We ran r2SCAN+rVV10 on Ge3Cl8 (space group P21/c) and found that its average nearest-neighbor distance around Ge (CN = 3) is 2.363 Å.
When ordered LaZnSi$_{0.25}$Ge$_{0.75}$ (space group Imm2) is calculated with r²SCAN, the average nearest-neighbor distance around Ge (CN = 3) is 2.459 Å.
We ran r2SCAN+rVV10 on ordered Sn$_{0.5}$Ge$_{0.5}$Pb$_3$Se$_4$ (space group Cm) and found that its average nearest-neighbor distance around Ge (CN = 3) is 2.543 Å and its average nearest-neighbor distance around Sn (CN = 3) is 2.704 Å.
We ran HSE on Rb2PbGe2Se4 (space group C2/m) and found that its average nearest-neighbor distance around Ge (CN = 3) is 2.588 Å.
When Cs2PbGeSb2 (space group Cm) is calculated with HSE, the average nearest-neighbor distance around Ge (CN = 3) is 2.788 Å and the average nearest-neighbor distance around Pb (CN = 3) is 2.995 Å.